## amorphous SiO$_{2}$ with a surface OH density of 4.1 nm⁻², band of the bend of OH bonded to Si (the highest in wavenumber of 3 such; one mode per cell), cell area 1.5 nm²
DFT-PBEsol results
remark: such values missed their lab check in r2SCAN+rVV10; one small patch, and a learned potential made the glass
harmonic vibrational wavenumber ν̃: 1176 cm-1

## molybdenite (moly disulfide) (P6$_{3}$/mmc), pair made of oxygen at the sulfur position and niobium at the molybdenum position, 2H polytype, at the measured lattice, charge -1, Cs symmetry, local vibrational mode: the 3rd highest of 4
DFT-PBEsol results
remark: may lie within the host's longitudinal optical band
ω$_{harm}$: 480 cm-1

## H-passivated Si(100)-2×1 surface made up of H–Si–Si–H dimers, band of the C-C stretch of CH2 bonded to C and Si (mixed with the C-C stretch of CH3 bonded to C; rock of CH3 bonded to C; the lower in wavenumber of 2 such; one mode per cell) at the reacting site after the step Si-H* + Si(nPr)Cl3 → Si-Si(nPr)Cl2* + HCl, cell area 1.2 nm²
r²SCAN+rVV10 results
remark: the product may have lower forms
harmonic vibrational wavenumber ν̃: 907 cm-1
harmonic band position after H → D exchange: 718 cm-1

## m-zirconium(IV) oxide, pair made of gallium at the zirconium position and carbon at the oxygen position, charge +1, at a 3-fold site of O, C1 symmetry, local vibrational mode: the 2nd highest of 2, an asymmetric O-C-O stretch
RPBE at r²SCAN's lattice results
remark: its lab check passed, but had no case like this; the structure may be metastable in r2SCAN
ω$_{harm}$: 875 cm-1